Q: What does r2SCAN, with independent particles give for ZrSc$_{8}$N$_{6}$ (space group R-3, no. 148) (gap: HSE06)?
A: The film thickness required to reach an optical density of 3 at 193 nm is 70 nm, the film refractive index at 193 nm is 2.09 and the Im(ñ) of the film at 193 nm is 1.51.

Task: estimate the r2SCAN, with independent particles result for Pa2Co6B (space group Fm-3m) (gap: HSE06).
Answer: film thickness required to reach an optical density of 3 at 193 nm 50 nm, film refractive index at 193 nm 1.24 and Im(ñ) of the film at 193 nm 2.23

Q: What does r2SCAN with the gap of HSE06, with independent particles give for IrPtCa$_{2}$O$_{6}$ (space group C2/m, no. 12) (gap: HSE06)?
A: The film thickness required to reach an optical density of 3 at 193 nm is 94 nm, the film refractive index at 193 nm is 2.33 and the Im(ñ) of the film at 193 nm is 1.10.

Task: estimate the r2SCAN, with independent particles result for Hf$_{6}$ON$_{2}$ (space group P-31m, no. 162) (gap: HSE06).
Answer: film thickness required to reach an optical density of 3 at 193 nm 61 nm, film refractive index at 193 nm 2.08 and Im(ñ) of the film at 193 nm 1.72

Task: estimate the r2SCAN+rVV10, with independent particles result for Ca2Co4Ge3P (space group P4mm) (gap: HSE06).
Answer: film thickness required to reach an optical density of 3 at 193 nm 65 nm, film refractive index at 193 nm 1.87 and Im(ñ) of the film at 193 nm 1.64

Q: What does r2SCAN, with independent particles give for ZnAg$_{3}$Sc$_{4}$ (space group P4/mmm, no. 123) (gap: HSE06)?
A: The film thickness required to reach an optical density of 3 at 193 nm is 45 nm, the film refractive index at 193 nm is 1.89 and the Im(ñ) of the film at 193 nm is 2.35.

Task: estimate the r2SCAN, with independent particles result for BeNi$_{6}$Si (space group P4/mmm, no. 123) (gap: HSE06).
Answer: film thickness required to reach an optical density of 3 at 193 nm 57 nm, film refractive index at 193 nm 1.58 and Im(ñ) of the film at 193 nm 1.91

Q: What does PBEsol, with independent particles give for InCo (space group P6/mmm, no. 191) (gap: HSE06)?
A: The film thickness required to reach an optical density of 3 at 193 nm is 52 nm, the film refractive index at 193 nm is 1.19 and the Im(ñ) of the film at 193 nm is 2.14.